Calculated properties

Q: What does a mean-field microkinetic model on rev-vdW-DF2 (worse than guessing on published processes) give for the Ru(C6H6)(TMM)/CH3CH(CH3)OH process for thermal ALD of Ru on Ru(0001) (doses: 10 Pa for 2 s then 100 Pa for 10 s, with 5 s purges, tmm: trimethylenemethane) (remark: this model missed its lab check; the model has no sink for the precursor's carbon, so any that stays limits growth; no growth of Ru, with solid C favoured; that may be false, as this functional puts deposition too far uphill)?
A: The net growth per cycle (GPC) of Ru at 100 °C is 0.00 atoms/nm², the net growth per cycle (GPC) of Ru at 200 °C is 0.00 atoms/nm², the net growth per cycle (GPC) of Ru at 300 °C is 0.00 atoms/nm² and the net growth per cycle (GPC) of Ru at 400 °C is 0.00 atoms/nm².